Zr3CoNi4Si4 (space group Pm) was studied in PET-OMat-S (machine-learned potential), where its V/N equals 14 Å³/atom.
Within PBE, Hf₃Si₃N₈ (space group Pm, No. 6) is found to have a conduction-band effective mass of 0.64 m_e.
Within PBE+U, MnTi₂P₂O₁₀ (space group Fdd2, No. 43) is found to have a largest single-site spin moment (m_max) of 4.690 μ_B.
TiTaNbN₃ (titanium tantalum niobium nitride) (space group C2/c, No. 15) was studied in PET-MAD-S 1.6 (machine-learned potential), where its V/N equals 10 Å³/atom.
PdNi (space group R-3m) (+2% biaxial strain in the (0001) plane) was studied in MACE-MPA-0 (machine-learned potential), where its E_strain equals 9.935 meV atom⁻¹ and its half-trace of the in-plane stress tensor (compression negative) equals 5.601 GPa.
GaAlSb2 (space group P-4m2) was studied in PBE+D3(BJ), where its V/N equals 29 Å³/atom.
ordered Sn₀.₂₅Si₀.₇₅ (space group P-4m2, No. 115) was studied in GFN1-xTB (tight binding), where its V/N equals 24 Å³/atom.
Ge2Si (space group I-4m2) (+1% biaxial strain in the (110) plane) was studied in LDA (remark: doubtful: the gap is so narrow that the bands may be inverted), where its hole conductivity effective mass (directional harmonic mean) equals 0.095 m_e.
ordered In₀.₅Ga₀.₅Te (space group I222, No. 23) was studied in PBE, where its length of lattice vector a equals 7.006 angstrom, its lattice parameter b equals 8.395 angstrom, its c equals 8.490 angstrom, its crystallographic density Dx equals 5.849 g/cm³ and its average nearest-neighbor distance equals 2.911 angstrom.
ordered Ta₀.₅Nb₀.₅Ge (space group R-3m, No. 166) was studied in PBEsol, where its density of states within about 0.2 eV of the Fermi energy equals 0.648 states/eV per atom and its mean Fermi speed equals 4.650 10⁵ m/s.
ordered Ta₀.₅Nb₀.₅N (space group Imm2, No. 44) was studied in PBEsol (remark: without LO-TO splitting), where its maximum zone-center phonon frequency (no LO-TO splitting) equals 595 cm^-1.
Ga₂Al₂B₃As₇ (space group I-4m2, No. 119) (10 GPa) was studied in PBE+D3, where its hole conductivity effective mass (directional harmonic mean) equals 0.214 m_e.
Within r²SCAN, Mg5Zn2O7 (space group C2/m) (+1.5% uniaxial strain along [010]) is found to have a V/N of 9 Å³/atom.
C14 TiZn2 (space group P63/mmc) (-1.5% biaxial strain in the (0001) plane) was studied in PBEsol, where its density of states within about 0.4 eV of the Fermi energy equals 1.083 states/eV per atom, its E_strain equals 6.077 meV atom⁻¹ and its half-trace of the in-plane stress tensor (compression negative) equals -4.244 GPa.
GeSi₂ (space group C2/m, No. 12) ((001) plane strained biaxially by +1.5%) was studied in GFN1-xTB (tight binding), where its E_strain equals 4.333 meV atom⁻¹ and its half-trace of the in-plane stress tensor (compression negative) equals 1.995 GPa.
K₄PbCS (space group R3m, No. 160) was studied in HSE06@PBE, where its theoretical lowest direct band-gap energy E_dir equals 1.783 eV.
MnGeS₂ (space group C2/m, No. 12) (-1.5% (001) biaxial strain, out-of-plane dimension fixed) was studied in WC, where its magnetization M equals 0.0 Bohr magnetons per atom.
Within PBEsol, ZnV₂O₆ (zinc vanadium oxide) (space group C2, No. 5) ((001) plane strained biaxially by +2.25%) is found to have a lattice parameter b of 3.687 angstrom, a c of 6.651 angstrom, an average nearest-neighbor distance of 1.740 angstrom and a minimum distance from Zn to its nearest neighbors of 1.917 angstrom.
intermetallic AuCu₅Sn₄Bi₂ (space group Cm, No. 8) ((001) plane strained biaxially by -1.5%) was studied in r²SCAN (remark: doubtful), where its E_strain equals 4.803 meV atom⁻¹.
Within MACE-MPA-0 (machine-learned potential), Pb₃O₂Se (space group I4/mmm, No. 139) is found to have a lowest zone-centre optic mode frequency (negative when imaginary) of -195.3 cm^-1.
Within PBE, Y₃Sc₂InN₆ (yttrium scandium indium nitride) (space group P3m1, No. 156) is found to have a length of lattice vector a of 3.370 angstrom, a c of 16.32 angstrom, a crystallographic density Dx of 5.748 g/cm³, an average nearest-neighbor distance of 2.356 angstrom, a minimum distance from Y to its nearest neighbors of 2.387 angstrom and a distance from Y to its farthest first-shell neighbor of 2.429 angstrom.
Ta6CN2 (space group P312) was studied in PBEsol, where its ΔHf equals -0.9 eV per atom.
intermetallic Ag₅CuSn₂ (space group Pm, No. 6) was studied in PET-OMat-S (machine-learned potential), where its lowest zone-centre optic mode frequency (negative when imaginary) equals 50.85 cm^-1.
zinc-blende HgTe was studied in PBE, where its ΔHf equals -0.2 eV per atom. In the lab, it shows a formation enthalpy of -33.9 kJ/mol (298 K).